Simulation summary

LAK gives 2H-SnS$_{2}$ (remark: doubtful: it includes the strain energy of another functional's geometry) an E$_{form}$ of -0.50 eV atom⁻¹. When it is measured, the formation enthalpy is -40 kcal/mol (298 K).
PET-OMat-S (machine-learned potential) gives Fe$_{6}$PdPt in P4/mmm, no. 123 an E$_{form}$ of -0.01 eV atom⁻¹.